gaseous ZrHCl3, name: trichlorohydridozirconium by r2SCAN-D4//ωB97X-D3(BJ) (remark: not checked against measurements) -> vertical ionization energy 11.05 eV, adiabatic ionization potential with rearrangement of the cation 9.86 eV, electron affinity (vertical) 0.92 eV, AEA 1.42 eV, vertical electron detachment energy of the anion 1.87 eV
the aqueous cleavage of the Si-O bond of Si(OH)2F-OSi(OH)3 (a cluster model of SiO2) by H2SO4, 3 further explicit waters, etchant at 1 mol/L, its parts already together, associative path by ωB97M-V/SMD//B3LYP-D4 (remark: this method missed its lab check) -> free energy of activation ΔG_act (25 °C, max. rise from reactants or any prior minimum) 71.2 kJ/mol, log₁₀(k_TST/s⁻¹) per bond (25 °C, [preassociated etchant] = 1 M) 0.3
gas-phase ion-pair dissociation e⁻ + WOS₂ → WS₂⁺ + O⁻ + e⁻ by PBE0-D3(BJ)//ωB97X-D3(BJ) (remark: not checked against measurements) -> 0 K thermochemical threshold energy 13.07 eV
complex of Hf_W and a nearby H adatom in unsupported monolayer 2H-WS₂ by HSE (remark: the same atoms are lower as another defect; a lower bound, as the guest's own compounds aren't counted; not checked against measurements) -> formation energy of the uncharged defect under tungsten-rich conditions, with hafnium from hexagonal close-packed hafnium and hydrogen from H₂ gas -0.03 eV, formation energy of the uncharged defect under sulfur-rich conditions, with hafnium from hexagonal close-packed hafnium and hydrogen from H₂ gas -2.78 eV
diamond cubic Si [Fd3̄m], migration of the cobalt interstitial, path: the lowest for long-range travel, charge 0 by r²SCAN (remark: a rival form or path lies close; this method missed its lab check) -> lowest principal value of the migration dipole tensor, P_saddle − ⟨P_ground⟩ with the ground state averaged over its orientations (positive when it dilates the lattice) 1.8 eV, intermediate principal value of the saddle-point elastic dipole tensor relative to the orientation-averaged ground state (positive = expansive) 2.9 eV, maximum eigenvalue of the elastic dipole difference P_saddle − ⟨P_gs⟩, with ⟨ ⟩ the average over orientations (positive = expansive) 4.3 eV
Mo(110) with adsorbed SiBr(CH₃)₃ by detailed balance with unit sticking on rev-vdW-DF2 (remark: this method missed its lab check on binding energies) -> log10 k_des (s⁻¹) at 200 °C 7.8, log10 k_des (s⁻¹) at 300 °C 9.2, log10 k_des (s⁻¹) at 400 °C 10.1
TiCl4 adsorbed on fluorinated MgO(111), with 13.1 bridging F per nm², not dissociated, surface concentration 1.09E14 cm-2 by RPBE-D3//r2SCAN+rVV10 (remark: not checked against measurements) -> E_ad (negative values indicate attraction to the surface) -0.44 eV
Ir(111) with 1.0×10¹⁴ cm⁻² F adsorbed on the terrace, etch step *IrF4 + *F → IrF5(g) (the Ir is an adatom, and takes F from the terrace), cell area 1.02 nm² by r2SCAN+rVV10 (remark: not checked against measurements) -> energy of reaction forming the adsorbed product, lowest-energy structure found 0.12 eV
O vacancy in a TiN(111)/monoclinic HfO₂(001)/TiN(111) stack, at interface 2, 0.9 Å away from the last atomic plane of the electrode, bonded to 1×Hf and 3×Ti, 6.3×10¹³ cm⁻² by GGA-PBEsol (remark: one site in one model; not checked against measurements) -> E_f at the electrode's E_F (O₂ molecule reference) 5.08 eV, scavenging energy of this site's O into the electrode onto an inner N site, the displaced N moving towards or into the interface (negative if favorable) 4.91 eV, energy cost of moving oxygen from this site into an existing nitrogen vacancy in the electrode (negative when favourable) 0.52 eV, relocation energy of oxygen from this site to the nearest interface (negative if favorable) -0.39 eV
hydroxylated (1̄11) surface of monoclinic ZrO₂, with 4.5 bridging OH groups per nm², reaction O-[C4H12NSi]* + MoO2Cl2 → O-MoOCl2(O[C4H12NSi])* at a full inhibitor layer of bis(dimethylamino)dimethylsilane (bound by SiMe2(NMe2)2 + H* → SiC4H12N* + C2H7N; 2.3 per nm²), less one molecule per cell,, supercell area of 1.33 nm² by HSE06-D3(BJ)//r2SCAN+rVV10 (remark: not checked against measurements) -> transition-state level, with the zero of energy at the separated reactants 0.57 eV, ΔE‡ (from the adsorbed state) 3.57 eV
SiI₃OH adsorbed on the (110) facet of tetragonal-phase MoSi₂ terminated by molybdenum and silicon by optB88-vdW//rev-vdW-DF2 (remark: the same calculation in rev-vdW-DF2 missed its lab check) -> adsorption energy, with more negative values meaning stronger binding -3.03 eV, ΔE_form (ref. H₂O(g), SiH₄(g), HI(g), H₂(g)) -5.93 eV
polar orthorhombic (Pca21) HfO₂ with Ce on 9.38% of the cation sites, no applied stress, one SQS realization with cell contents Hf₂₉Ce₃O₆₄ by r²SCAN (remark: not checked against measurements) -> bulk modulus (Voigt–Reuss–Hill average) 215 GPa, arithmetic mean of the Voigt and Reuss shear moduli 109 GPa
WBr₃⁻ + Cl dissociation channel of electron attachment to an isolated WClBr₃ molecule by B2GP-PLYP-D3(BJ)//ωB97X-D3(BJ) (remark: not checked against measurements) -> 0 K thermochemical threshold energy 2.06 eV
amorphous In-Ga-Zn-O (In:Ga:Zn = 1:3:2), O atom (neighbours Ga at 1.84 Å (which has 4 O), Ga at 1.88 Å (5 O), In at 2.17 Å (5 O)), pristine structure from quench run 7 by LAK ΔSCF on r2SCAN geometries (remark: not checked against measurements; a learned potential made the glass) -> O 1s core-level shift (CLS) from the mean O binding energy in the pristine film 0.33 eV
cubic Pt [Fm3̄m], intrinsic SF on (111), 2% in-plane biaxial tension (strain) by r²SCAN (remark: not checked against measurements) -> fault energy per unit area 412 mJ/m²
amorphous InGaZnO₄ with 6.9 OH groups/nm², C atom (in CH3O; bonded to 3 H and O) of reacted MeOH (split into CH3O (on Ga) and H (on O)), adsorption density 0.86 nm⁻² by r2SCAN on r2SCAN+rVV10 geometries (remark: one small patch, and a learned potential made the glass; the surface is metastable, as it has a lower form; other products may be lower) -> atoms-in-molecules (AIM) charge on C in the ground state 0.50 e, Q_Bader of C (final state, incl. core-hole charge) -0.57 e, number of electrons gained by the adsorbate on core-hole formation from Bader analysis, which overestimates the charge transfer 0.14
SiOCH model surface of methylated a-SiO₂ (2.8 Si-CH₃/nm², 1.4 OH/nm²), reaction O-H* + Hf(MeCp)2Me(OMe) → O-Hf(MeCp)2Me* + MeOH (Hf(MeCp)2Me(OMe) = methoxo(methyl)bis(methylcyclopentadienyl)hafnium), cell footprint 1.45 nm², gas pressure set to 10 Pa by transition-state theory on optB88-vdW//r2SCAN+rVV10 (remark: r2SCAN+rVV10 missed its lab check on sticking probabilities; one patch of a glass that a learned potential made; the slab may have a lower form) -> log10(r_net / s⁻¹) per site at 150 °C, competing reactions neglected 4.0, log10(r_net / s⁻¹) per site at 250 °C, competing reactions neglected 2.8, log10(r_net / s⁻¹) per site at 350 °C, competing reactions neglected 1.7, log10(r_net / s⁻¹) per site at 450 °C, competing reactions neglected 0.9
[RuCl₂(CO)₃]2 + HI + H₂ thermal ALD of Ru on an Ru(0001) substrate, reactants dosed in the order listed, doses: 10 Pa for 2 s then 100 Pa for 10 s then 100 Pa for 10 s, with 5 s purges by a mean-field microkinetic model on r2SCAN+rVV10//rev-vdW-DF2 (worse than guessing on published processes) (remark: this model missed its lab check; the model has no sink for the precursor's carbon, so any that stays limits growth; unlimited, CVD-like growth from an endless supply of gas; the outcome rests on a by-product's vapour pressure, which is very unsure) -> net number of Ru atoms deposited per unit area per cycle at 400 °C 3.7 atoms/nm²
β-Si₃N₄ [P6₃/m], tin in an interstitial position (Snᵢ), in the most stable geometry along its diffusion pathway by r²SCAN (remark: not checked against measurements) -> minimum principal component of the elastic dipole tensor, charge state +2, Fermi level at the valence band maximum (positive for expansion) -1.1 eV, elastic dipole tensor, middle principal component, q = +2, E_F at VBM, positive if the defect expands the lattice 17.7 eV, most positive principal value of the elastic dipole tensor for charge state +2, Fermi level pinned at the VBM (positive for an expansive defect) 17.7 eV
indium zinc oxide (amorphous, 1 In per 1 Zn), O atom (bonded to 1 In and 3 Zn; 3.46 Å from the defect) at an O vacancy (charge +2; the missing O was bonded to 3 In and 1 Zn; nearest metals Zn at 2.1 Å, In at 2.4 Å, In at 2.6 Å, In at 2.7 Å and Zn at 2.8 Å) by LAK on r2SCAN geometries (remark: such values missed their lab check; a learned potential made the glass) -> ¹⁷O quadrupole coupling C_Q (eQV_zz/h) -1.49 MHz
amorphous In-Ga-Zn-O (In:Ga:Zn = 10:1:1), Ga atom (bonded to 5 O; 2.47 Å from the defect) at an O vacancy holding two H (charge +2; as one H on metal and a hydroxyl; the missing O was bonded to 3 In and 1 Zn; nearest metals In at 1.9 Å, In at 2.3 Å, Zn at 2.6 Å, In at 2.8 Å and In at 3.4 Å) by r²SCAN (remark: not checked against measurements; a learned potential made the glass; without the cell's charged background, about 0.2 eV higher per unit of positive charge; with the core hole its sign may differ) -> initial-state Ga 1s core-level binding energy shift relative to the Ga average in the defect-free film 0.05 eV, change in the atom's initial-state Ga 1s binding energy on introducing the defect 0.01 eV
HfZrO4 [Pc], C on O's site, polar orthorhombic phase, Hf and Zr in alternate (001) planes, charge +3, spin 1/2, on the O site with 2 Hf and 2 Zr at a mean 2.19 Å, about C1 symmetry, nucleus: O with 1 C at 1.39 Å, 2 Zr at 2.19 to 2.34 Å and 1 Hf at 2.25 Å, 1.39 Å from the atom with the most spin by DD-PBE0 on HSE06 geometries -> ¹⁷O Fermi contact term -9.08 MHz, ¹⁷O dipolar hyperfine coupling T (A∥ = a_iso + 2T) -13.9 MHz, ¹⁷O NQCC -6.58 MHz, Voronoi spin population of the atom 0.084 electrons
Ni solute at the Σ9(221)[11̄0] STGB in fcc Rh, one solute per 0.87 nm² of boundary area by GGA-PBEsol (remark: only its sign in r2SCAN was checked against measurements) -> Rice-Wang change in cleavage work per impurity atom (negative when embrittling), impurity at its minimum-energy site on either cleaved surface -0.19 eV
gas-phase reaction Pt(MeCp)Me3 → Pt(MeCp)Me2 + Me by a collision-limit estimate on r2SCAN-D4//PBE0-D3(BJ) (remark: not checked against measurements) -> log10(k∞,max/s⁻¹) at 200 °C -3.0, log10(k∞,max/s⁻¹) at 300 °C 0.8, log10(k∞,max/s⁻¹) at 400 °C 3.5
strontium-doped HfO₂ in the polar Pca2_1 phase, Sr on 3.12% of cation sites with compensating V_O on 1.56% of O sites, (111) film, +2% biaxial strain, Hf₃₁SrO₆₃ SQS cell, homogeneous polarization switching via Pbcm with O crossing the cation planes by r²SCAN (remark: not checked against measurements) -> transition-state energy for polarization switching, relative to the initial polar state 178.0 meV per formula unit, ΔE(reversed − initial), same dopant site occupancy -1.2 meV per formula unit, spontaneous polarisation along c, taken as half the switched charge 71.4 μC cm⁻²
4H-SiC, fluorine in an interstitial position next to a phosphorus-for-carbon substitution (Fᵢ–P(C)), 4H polytype, charge 0, on the C site with 4 Si at 1.88 to 1.90 Å, atom: P with 4 Si at 2.10 to 2.18 Å and 1 F at 2.25 Å, part of the defect by HSE06 ΔSCF on r2SCAN geometries (remark: such values missed their lab check, which had only other elements) -> ΔE_B(P 2p) relative to P_Si (q = +1) -3.60 eV
crystalline ZnCl₂ [Pna21], etch reaction ZnCl2(s) + CH3OH(g) → ZnCl(OCH3)(g) + HCl(g) by ωB97M-V//r2SCAN+rVV10 (remark: only r2SCAN+rVV10 has a lab check's verdict) -> overall energy of reaction per atom etched 2.64 eV
two-atom system of uncharged Al and Bi in free space, lowest-energy electronic solution found, head-on encounter, energy as E_CM by scalar-relativistic MP2 (remark: not checked against measurements; lacks spin-orbit coupling, which matters here) -> distance of closest approach r_0 at E = 1 eV 1.967 angstrom, distance of closest approach r_0 at E = 3 eV 1.845 angstrom, distance of closest approach r_0 at E = 10 eV 1.626 angstrom, distance of closest approach r_0 at E = 30 eV 1.367 angstrom, distance of closest approach r_0 at E = 100 eV 1.073 angstrom
monoclinic AuAl [P2₁/m], V_AuV_Al, angle between the a and c axes of 92° by PBEsol + transition-state theory with r2SCAN vibrations (remark: the same calculation in r2SCAN missed its lab check on diffusion in compounds; a lower path may exist) -> log D_defect (D in cm²/s, base 10) at 300 °C across (001) -8.0
extra In atom at an interstitial site inside free-standing monolayer InSe by r2SCAN+rVV10 (remark: the same atoms are lower as another defect; not checked against measurements) -> charge-neutral formation energy relative to the elemental solid of In 2.62 eV, E^f(q = 0) at the In-rich limit 2.62 eV, E^f(q = 0) at the Se-rich limit 3.82 eV
gaseous SnF2Br⁺, singlet, cation of: bromodifluorotin by ωB97X-D3(BJ) -> distance between the central Sn atom and a coordinating F atom 1.849 angstrom, Sn–Br interatomic distance 2.332 angstrom, angle between the Sn–Br and Sn–F bonds 125 °, fluorine–tin–fluorine angle 110 °
bare rutile TiO2(110), ordered monolayer of the thiol C4H10S (R-SH → RS* + H*, R = butyl, H* on a surface anion) by optB88-vdW on rev-vdW-DF2 geometries (remark: not checked against measurements; sensitive to the slab's thickness; a small difference, which magnifies errors; at one density or more, not every molecule is bonded to the surface; at one density or more, protons moved, so the layer isn't quite the equation's product) -> energy change per molecule added on taking the packing density from 3.49 to 5.23 per nm² (negative if energy is released) -0.4 eV